First-principles data

With r2SCAN+rVV10, we obtain for one N2 molecule in organosilicate glass (SiCOH) with one methyl group to three Si (modelled as Si30C10O55H30) (at one cell's lowest site, centred 2.81 Å from the nearest atom of the undisturbed glass, closest contact N to H 2.88 Å) (remark: not checked against measurements; the glass is a bond-switching model) a solution energy (from the free gas, negative if bound) of -0.22 eV and a zero-point correction to the solution energy of 0.02 eV. With ωB97M-V without VV10//ωB97X-D3(BJ), we obtain for gaseous AlH3(C2H4) (name: (ethylene)trihydridoaluminium) a dipole moment of 2.83 D. With HSE06 (relaxed in HSE06), we obtain for a single Cl-for-O substitution in an amorphous oxide with cation composition In:Ga:Zn = 2:1:2 (at an O site originally bonded to Zn at 1.98 Å, In at 2.08 Å, In at 2.09 Å) (remark: a learned potential made the glass; not checked against measurements; one site in one model) a reaction energy of filling the O vacancy (negative if favourable) (from ½Cl2, charge 0 when empty and +1 when filled, Fermi level at the conduction band minimum) of -1.83 eV and a reaction energy of filling the O vacancy (negative if favourable) (from ½Cl2, charge +2 when empty and +1 when filled, Fermi level at the conduction band minimum) of -1.74 eV. With r2SCAN+rVV10//rev-vdW-DF2, we obtain for the reaction Al(CH3CH(CH2)CH3)2* + TaCl5* → Al(CH3CH(CH2)CH3)2Cl* + TaCl4* on Al-terminated Al3Ta(110) (remark: the same calculation in rev-vdW-DF2 missed its lab check; a lower minimum lies just before the saddle) an activation barrier from the separately adsorbed reactants of 0.29 eV.